Simulation summary

S5 Ti1 (No. 63) by r²SCAN+D4 -> bandwidth of hyperbolic dispersion 0.00 eV, chroma C* 5, lightness L* 69, redness (a*) -5, b* 1, solar absorptance α$_s$ (flat surface) 61 %
H2 Sm2 Tl1 (No. 139) by DFT (r2SCAN) -> bandwidth of hyperbolic dispersion 0.00 eV, chroma C* 4, lightness L* 76.1, redness (a*) -2, b* -3, plasma energy (minimum over polarisation directions) 2.32 eV
2H-NbSe$_2$ by DFT (r2SCAN) -> bandwidth of hyperbolic dispersion 0.09 eV, chroma C* 10, lightness L* 64, redness (a*) 0.00, b* -10, plasma energy (minimum over polarisation directions) 1.07 eV
Al2 Mo3 Nb3 (No. 155) by DFT (r2SCAN) -> bandwidth of hyperbolic dispersion 0.00 eV, chroma C* 2, lightness L* 79.4, redness (a*) 2, b* -1, plasma energy (minimum over polarisation directions) 2.91 eV
Tm6Ni2Ga (Immm) by DFT (r2SCAN) -> bandwidth of hyperbolic dispersion 0.00 eV, chroma C* 5, lightness L* 79, redness (a*) 0.00, b* 5, plasma energy (minimum over polarisation directions) 1.63 eV
Nd3Cu4Sn4 (Immm) by DFT (r2SCAN) -> bandwidth of hyperbolic dispersion 0.00 eV, chroma C* 1, lightness L* 74.7, redness (a*) -1, b* -1, plasma energy (minimum over polarisation directions) 2.43 eV
Ge4 La3 Pd7 (No. 71) by DFT (r2SCAN) -> bandwidth of hyperbolic dispersion 0.00 eV, chroma C* 2, lightness L* 74, redness (a*) 2, b* 1, plasma energy (minimum over polarisation directions) 1.99 eV
Sc3PdGa3 (C2/m) by DFT (r2SCAN) -> bandwidth of hyperbolic dispersion 0.00 eV, chroma C* 8, lightness L* 75.6, redness (a*) 0.00, b* 8, plasma energy (minimum over polarisation directions) 1.82 eV
δ-WC by DFT (r2SCAN) -> bandwidth of hyperbolic dispersion 0.00 eV, chroma C* 4, lightness L* 72.5, redness (a*) 0.00, b* -4, plasma energy (minimum over polarisation directions) 3.09 eV
N1 Si1 Ta3 (No. 63) by DFT (r2SCAN) -> bandwidth of hyperbolic dispersion 0.00 eV, chroma C* 3, lightness L* 77, redness (a*) 3, b* 0.0, plasma energy (minimum over polarisation directions) 2.56 eV
Dy1 Pd12 Th3 (No. 164) by DFT (r2SCAN) -> bandwidth of hyperbolic dispersion 0.00 eV, chroma C* 4, lightness L* 75, redness (a*) -1, b* -3, plasma energy (minimum over polarisation directions) 3.01 eV
La8Ge5Te (I-4) by DFT (r2SCAN) -> bandwidth of hyperbolic dispersion 0.00 eV, chroma C* 2, lightness L* 71, redness (a*) 1, b* -2, plasma energy (minimum over polarisation directions) 1.41 eV
B2 Co2 N3 Y3 (No. 139) by DFT (r2SCAN) -> bandwidth of hyperbolic dispersion 0.00 eV, chroma C* 3, lightness L* 67, redness (a*) 0.00, b* 3, plasma energy (minimum over polarisation directions) 1.94 eV
Pt5Cu2Sn (Pbam) by DFT (r2SCAN) -> bandwidth of hyperbolic dispersion 0.00 eV, chroma C* 6, lightness L* 85, redness (a*) 0.00, b* 6, plasma energy (minimum over polarisation directions) 3.60 eV
As1 Bi3 Se2 (No. 15) by r²SCAN+rVV10 -> bandwidth of hyperbolic dispersion 0.00 eV, chroma C* 2, lightness L* 89.4, redness (a*) 0.00, b* -2, plasma energy (minimum over polarisation directions) 4.62 eV
Ba1 Ge1 Pt1 (No. 198) by DFT (r2SCAN) -> bandwidth of hyperbolic dispersion 0.00 eV, chroma C* 2, lightness L* 72, redness (a*) 0.00, b* -2, plasma energy (minimum over polarisation directions) 2.43 eV